formula, space group, system, method, result
rhombohedral Li7Cu2N3, "R-3m, no. 166", -, "r2SCAN+rVV10 with independent particles and HSE06's gap, at long wavelengths", Δn(ω→0) in the IPA 0.651; n(0) (IPA) 2.53
RbNi4As3, P4/mmm, "wavelength: 633, thickness: 10", "PBEsol, from the optical spectrum", Drude plasma frequency 3.96 eV